First-principles data

## cubic perovskite KTaO3, Pb at the K position, x_Pb = 12.5%
DFT-PBEsol results
remark: doubtful
net spin moment of the cell: 0.087 μB
largest spin moment on one atom: 0.005 μB